DFT results

Within DFT (r2SCAN), the (001) surface of La<sub>2</sub>Mg intermetallic [I4/mmm] is found to have a surface energy γ of 0.8 J m⁻². Within Boltzmann equation in r2SCAN+U, the magnesium iron aluminum oxide MgFeAlO<sub>4</sub> [Imma] (temperature: 300) is found to have a r2SCAN+U BTE mode-averaged phonon linewidth normalized by frequency at 300 K of 0.75 % and a wave-like tunneling fraction of the lattice thermal conductivity at 300 K from the Boltzmann transport equation with r2SCAN+U of 1.77 %.